formula & symmetry & functional & bulk modulus B_0 [GPa] \\
\hline
Ga3Al2P4As & Cm & PBEsol & 83 \\
Ta2SiC & P4/mmm & MACE-MPA-0 (machine-learned potential) & 212 \\
trigonal AuInTe2 & P3m1, trigonal & PET-OMat-S (machine-learned potential) & 34 \\
cubic AlIn3N4 & P-43m, cubic & optB88-vdW & 131 \\
trigonal Ge3Si3N8 & P31c, trigonal & PBE & 191 \\
Mg3ZnI8 & P-3m1 & LDA & 29 \\
hexagonal In2TeSe & P6_3mc, hexagonal & PBEsol+D3 & 32 \\
rhombohedral InGa2AlO6 & R3, rhombohedral & SevenNet-l3i5 (machine-learned potential) & 187 \\
Ta4CN & P21/m & PET-OMat-S (machine-learned potential) & 248 \\
Ti2TaVO8 & P1 & SevenNet-0 (machine-learned potential) & 182 \\
rhombohedral Ta2NbN3 & R32, rhombohedral & PET-OMAD-S (machine-learned potential) & 309 \\